First-principles data

At the PET-OMAD-S+D3(BJ) (machine-learned potential) level, ordered In0.25Ga0.25Al0.5N(010) surface (Cm, no. 8) (4.8 Å film) shows a surface energy of 2.29 J/m2.

According to MACE-MPA-0 (machine-learned potential), t-hafnia(100) surface (5.4 Å film) has a surface energy of 1.63 J/m2.

At the CHGNet 0.3.0 (machine-learned potential) level, RuFe(110) surface (Pm-3m, no. 221) (4.2 Å film) shows a surface energy of 1.26 J/m2.

According to PET-MAD-S 1.6+D3(BJ) (machine-learned potential), ordered Zn0.5Hg0.5Se0.5Te0.5(11-20) surface (R3m, no. 160) (4.3 Å film) has a surface energy of 0.27 J/m2.

According to LDA, ordered InP0.4Sb0.6(100) surface (Imm2, no. 44) (4.4 Å film) (remark: doubtful: it includes the strain energy of another functional's geometry) has a surface energy of 0.48 J/m2.

According to PBE, PtNiTe2(10-10) surface (P-3m1, no. 164) (10.8 Å film) has a surface energy of 0.39 J/m2.

At the PBE+D3 level, Hg2ZnTe3(010) surface (Imm2, no. 44) (20.6 Å film) shows a surface energy of 0.26 J/m2.

At the PBE level, LaSbOSe2(100) surface (P4/nmm, no. 129) (6.1 Å film) shows a surface energy of 0.65 J/m2.

According to PBE+U, ordered Mg0.6Zn0.4O(100) surface (C2/m, no. 12) (17.3 Å film) (remark: doubtful: it includes the strain energy of another functional's geometry) has a surface energy of 2.55 J/m2.

According to PBEsol, Au2InSn(100) surface (Pmn21, no. 31) (4.0 Å film) has a surface energy of 0.66 J/m2.

According to optB88-vdW, ilmenite-type lithium niobate(0001) surface (R-3, no. 148) (18.9 Å film) (remark: doubtful: it includes the strain energy of another functional's geometry) has a surface energy of 0.55 J/m2.

According to PET-OMat-S (machine-learned potential), the (100) surface of MgZr2TiBi2 (Immm) (8.3 Å film) has a surface energy of 0.89 J/m2.